Calculated properties

gaseous RuF3(OH), name: trifluoro(hydroxo)ruthenium / ωB97M-V//ωB97X-D3(BJ) (remark: a ground state's spin is unsure; spin-contaminated) / positive-ion energy change on relaxing from the neutral's geometry -1.36 eV
fluorinated α-Al2O3(0001), with 10.2 F per nm², ligand transfer F* + SiCl2(CH3)2 → Cl* + SiFCl(CH3)2, which hands Cl to a top Al atom (originally bonded to 2 O and 2 F), 1.37 nm² cell / rev-vdW-DF2//r²SCAN+rVV10 (remark: not checked against measurements; the starting site has a lower form) / ΔE_ads before reaction (negative if bound) -0.56 eV / energy of reaction between the separated reactants and the separated products -0.22 eV / energy of the adsorbed product state with respect to the separated reactants -0.52 eV / energy of the desorbed gaseous product relative to its adsorbed state 0.29 eV
gaseous GaMe2(OAc)⁺, doublet, cation of: (acetato)dimethylgallium / ωB97X-D3(BJ) / O–Ga–O interatomic angle 68 degrees
P42/nmc Hf0.5Zr0.5O2 containing 6.25 cation% Y, 3.12 cation% Ti and compensating vacancies on 1.56% of O sites, fully relaxed Zr15Hf14Y2TiO63 supercell, one special quasi-random structure / LDA (remark: the same calculation in r2SCAN+rVV10 missed its lab check) / total energy relative to the ferroelectric orthorhombic phase (Pca21) -8.4 meV per formula unit
N on O's site in amorphous In-Zn oxide (In:Zn = 1:3), charge +1, as N bonded to an O, with O bonded to Zn at 2.01 Å, Zn at 2.15 Å, In at 2.25 Å, and N bonded to Zn at 1.87 Å, Zn at 1.97 Å, Zn at 1.99 Å / r²SCAN (remark: a learned potential made the glass) / length of the O–N bond 1.538 angstrom / highest harmonic vibrational frequency of the defect atoms (host fixed) 741 1/cm / QTAIM charge of that O atom -0.92 e / QTAIM charge of that N atom -0.86 e
cubic GaP [F-43m], full screw dislocation, Burgers vector 1/2⟨110⟩, line along ⟨110⟩, core structure: shuffle set, in the middle of a six-membered ring, dipole array with cores 19 Å apart / HSE06 on r²SCAN geometries (remark: the same calculation in r2SCAN missed its lab check; the lowest core is split in two, so its energy depends on the cell) / excess core energy per unit length over the most stable r2SCAN core structure 0.070 eV/Å
H-passivated Si0.25Ge0.75(001)-2×1, except at the reaction site, reaction Ge2H6(g) → GeH3* + GeH3* (dissociative adsorption) at the two atoms of one dimer (bare Si and bare Si), surface supercell of 2.51 nm² / rev-vdW-DF2//r²SCAN+rVV10 (remark: not checked against measurements; one random arrangement of the alloy; other bonds change too; the product isn't quite the equation's) / energy change on going from the separated reactants to the product -1.21 eV
beta-Si3N4 [P63/m], hydrogen interstitial defect next to phosphorus substituting for silicon, total magnetic moment 1 μB for q = -1 and 0 μB for q = -2 / HISS (remark: it has rearranged away from the named sites; one charge is never the lowest (negative U); such values missed their lab check) / E(q = -1, R_eq of q = -2) − E(q = -1, R_eq of q = -1) 1.39 eV / dimensionless Huang–Rhys coupling constant S for the defect relaxing in charge state -1 from its charge -2 geometry 27 / ħω_eff, charge state q = -1, along the -1/-2 configuration coordinate 47 meV / E(q = -2, R_eq of q = -1) − E(q = -2, R_eq of q = -2) 1.26 eV / dimensionless Huang–Rhys coupling constant S for the defect relaxing in charge state -2 from its charge -1 geometry 21 / ħω_eff, charge state q = -2, along the -1/-2 configuration coordinate 54 meV